DFT results

amorphous indium-zinc oxide (1:3 In:Zn), Zn atom (neighbours O at 1.95, 1.97 and 1.97 Å; H at 1.70 Å; nearest metal Zn at 2.66 Å; 1.7 Å from the defect) at an O vacancy with one H 2.4 Å away (charge -1; as H on metal; the missing O was bonded to 1 In and 3 Zn; the metals nearest to the vacant site are In at 1.7 Å, Zn at 1.8 Å, Zn at 2.0 Å, Zn at 2.3 Å and In at 3.3 Å)
functional: r2SCAN
remark: such values missed their lab check; a learned potential made the glass; it may ionize in a larger cell; metals trap two of the electrons, and in HSE06 such forms are almost never as stable as charge +1; the sign means little, as η is near 1
QCC C_Q for Zn-67: -13.7 MHz
EFG asymmetry parameter η: 0.90

β-Si<sub>3</sub>N<sub>4</sub>, complex of a N monovacancy and a Ge atom occupying a Si lattice site, most stable configuration of each charge state
functional: r2SCAN
remark: not checked against measurements
Ω<sub>rel</sub> at q = 0: 1.4 Å3

bixbyite In<sub>2</sub>O<sub>3</sub>, complex of a N atom occupying an O lattice site and a Mg atom occupying an In lattice site, most stable configuration of each charge state
functional: HSE06
remark: the supercell may bias an open shell's anisotropy; not checked against measurements
minimum dE_f/dε over defect orientations for biaxial tensile strain in the (001) plane, q = +2, E<sub>F</sub> at the VBM: -82 meV/%
upper bound over defect orientations of the formation energy change per unit tensile biaxial strain in the (001) plane, charge +2, Fermi level at VBM: 8 meV/%
rate of change of the formation energy with uniaxial-stress tensile strain along [110], q = +2, Fermi energy at the valence band edge, lowest value over orientations: -34 meV/%
maximum strain derivative of the defect formation energy over orientations, uniaxial tension along [110], charge state +2, Fermi level at the VBM: 25 meV/%

the gas-phase protolysis SiH(N(CH3)2)3 + N2H4 → SiH(N(CH3)2)2(NHNH2) + HN(CH3)2
functional: transition-state theory with Eckart tunneling on ωB97M-V//ωB97X-D3(BJ)
remark: this method missed its lab check on rates
log10 of the high-pressure-limit rate constant (cm³ molecule⁻¹ s⁻¹) at 100 °C: -30.2
log10 of the high-pressure-limit rate constant (cm³ molecule⁻¹ s⁻¹) at 200 °C: -27.2
log10 of the high-pressure-limit rate constant (cm³ molecule⁻¹ s⁻¹) at 300 °C: -25.1
log10 of the high-pressure-limit rate constant (cm³ molecule⁻¹ s⁻¹) at 400 °C: -23.6